formula & symmetry & system & method & remark & net magnetization [μ_B/atom] \\
\hline
Co2GaGe & No. 225 & - & PBEsol+SOC & - & 0.30 \\
RbCrSe2 & No. 119 & - & DFT-r2SCAN & - & 0.75 \\
NiMoO3 & No. 148 & (0001)-plane biaxial strain: +1% & DFT-PBEsol & - & 0.21 \\
SrIr2O6 & No. 162 & - & DFT-PBEsol & - & 0.14 \\
BaNi2Sn2O7 & No. 139 & - & PBEsol+U & not the ground state & 0.33 \\
Ba2MnZn2As2O2 & No. 139 & (001)-plane biaxial strain: +0.5% & r2SCAN+rVV10 & - & 0.54 \\
RhRu & Pm-3m & - & HSE12 & - & 2.13 \\
CrRh4 & No. 87 & uniaxial strain ε = -0.5% along [100] & rev-vdW-DF2 & - & 0.31 \\
Mn4STe3 & R3m & on the lattice of Zn4STe3 & GAM & - & 2.48 \\
Mn6InGaC2 & No. 225 & uniaxial strain ε = +1% along [001] & HISS & - & 2.40 \\
CrMoSi3C5 & No. 160 & - & DFT-HSE06 & - & 0.21 \\
Co2MnNiB2 & No. 42 & - & DFT-r2SCAN & - & 1.08 \\